DFT results

r²SCAN run on Al2CoMn2B2 [Cmmm, No. 65] finished: density of states within about 0.2 eV of the Fermi level = 0.281 states/eV per atom, spin polarisation near the Fermi level = 57.69 %, largest spin moment on one atom = 0.668 μB
WC run on SrLi2O2 [P-3m1, No. 164] finished: theoretical band gap = 4.2 eV
HSE03 run on ZnYGe [P63/mmc, No. 194], Ga incorporated on the Zn sublattice (Ga_Zn), substituted fraction x = 1/12 finished: density of states within about 0.4 eV of the Fermi level = 0.222 states/eV per atom
GGA-PBEsol run on Zn6S2Se3Te [Cm, No. 8], P incorporated on the Se sublattice (P_Se) (site 2 of 3), substituted fraction x = 1/9 finished: substitution energy = 1.6 eV
GGA-PBEsol run on IrPd2AgO6 [R3] finished: volume = 12 Å³/atom
r²SCAN run on ScCu5Ga7 [Cm], Zn substituting for Ga (next to 4 Cu, 9 Ga and 1 Sc), 1 in 14 finished: lattice constant a = 9.868 Å, lattice constant b = 8.567 Å, lattice constant c = 5.126 Å, mean distance from the doped site to its 14 nearest neighbours = 2.849 Å, change in volume per atom = -0.617 %
r²SCAN+D3(BJ)-ATM run on CuScY (110) surface [I4mm, No. 107], d_slab = 11.7 Å finished: density of states within about 0.2 eV of the Fermi level = 1.276 states/eV per atom
HSE run on PbMgTeSe [P-1, No. 2] finished: theoretical band gap = 1.1 eV
GGA-PBEsol run on GaBNP (11-20) surface [P3m1, No. 156], d_slab = 4.8 Å finished: surface energy = 1.2 J/m2
r²SCAN run on Ru2PbO6 (10-11) surface [P-31m, No. 162], d_slab = 13.4 Å finished: theoretical band gap = 0.0 eV
HISS run on YBaNO (100) surface [Pca21, No. 29], d_slab = 10.7 Å (remark: doubtful: it includes the strain energy of another functional's geometry) finished: surface energy = 0.9 J/m2
GGA-PBEsol run on CuLi4Cl5 [R3m, No. 160], neutral Cl monovacancy (V_Cl) (site 4 of 5), simulation box of 40 atoms (remark: doubtful) finished: theoretical widest gap near the Fermi level = 0.679 eV
r²SCAN run on Mg2OS [I-42d, No. 122] finished: shear modulus (Hill average) = 31.11 GPa, Young's modulus (Hill average) = 83.49 GPa, elastic constant C11 = 118.2 GPa, elastic constant C12 = 76.29 GPa, elastic constant C13 = 79.20 GPa, elastic constant C33 = 93.73 GPa
r²SCAN run on IrMgO4 [P21/c, No. 14] finished: volume = 11 Å³/atom
r²SCAN run on CoMn3Si4 [R3, No. 146], Fe incorporated on the Co sublattice (Fe_Co), substituted fraction x = 1/4 finished: density of states within about 0.4 eV of the Fermi level = 0.460 states/eV per atom, spin polarisation near the Fermi level = -47.01 %, net spin moment of the cell = 26.03 μB, largest spin moment on one atom = 2.205 μB
r²SCAN run on GaCu2La2 (101) surface [P4/mbm, No. 127], d_slab = 7.0 Å finished: surface energy = 1.0 J/m2
LDA run on CdPb2S3 [Cmcm, No. 63] (remark: doubtful: it includes the strain energy of another functional's geometry) finished: formation energy = -0.6 eV/atom
N12 run on K4Ag2SbBi [Amm2] finished: formation energy = -0.2 eV/atom
GGA-PBEsol run on L12 Pd3Ti [Pm-3m, No. 221], Cd incorporated on the Pd sublattice (Cd_Pd), substituted fraction x = 1/24 finished: density of states within about 0.4 eV of the Fermi level = 1.123 states/eV per atom
r²SCAN+D3(BJ)-ATM run on Zr2N2O (010) surface [C2/m, No. 12], d_slab = 8.5 Å finished: electron affinity = 3.0 eV
LDA run on SnTeS4 [C2/m], sheet, 2 layers finished: hole mass (harmonic mean over directions) = 0.485 m_e
r²SCAN run on CdZr [P4/nmm, No. 129], neutral Cd monovacancy (V_Cd), Cd-rich case, periodic cell with 36 atoms finished: formation energy = 1.3 eV
HISS run on Sn2CaS5 (010) surface [P-1, No. 2], d_slab = 12.8 Å finished: ionization potential = 7.1 eV
r²SCAN+SOC run on Mo2WNb (110) surface [F-43m, No. 216], d_slab = 4.5 Å finished: work function = 4.4 eV
HSE run on Sc4P3Te [P63/mmc, No. 194], Se incorporated on the P sublattice (Se_P) (site 1 of 2), substituted fraction x = 1/18 finished: density of states within about 0.4 eV of the Fermi level = 0.240 states/eV per atom
MS1 run on Mo2WGe3Si3 [Cm, No. 8], neutral Mo monovacancy (V_Mo) (next to 6 Ge and 4 Si), simulation box of 27 atoms finished: density of states within about 0.4 eV of the Fermi level = 0.170 states/eV per atom
r²SCAN+rVV10 run on ordered In0.5Ga0.5Bi (110) surface [I-42d, No. 122], d_slab = 4.6 Å finished: ionization potential = 4.6 eV
GGA-PBEsol run on Ni2Pt2CoSi4 [P3m1, No. 156] finished: formation energy = -0.4 eV/atom
r²SCAN run on Al3GaPt4Sr2 [C222, No. 21], K incorporated on the Sr sublattice (K_Sr), substituted fraction x = 1/6 finished: density of states within about 0.4 eV of the Fermi level = 0.417 states/eV per atom
HSE run on RbCsO [R3m, No. 160] finished: theoretical band gap = 1.7 eV
MACE-MPA-0 (machine-learned potential) run on Ga2Al2CoRuSc3 [Pm, No. 6] finished: transverse speed of sound in a polycrystal = 3.230 km/s, elastic Debye temperature = 419.8 K
r²SCAN+SOC run on AgIrBa2N [P4/mmm, No. 123], neutral Ba monovacancy (V_Ba), simulation box of 30 atoms finished: density of states within about 0.4 eV of the Fermi level = 0.374 states/eV per atom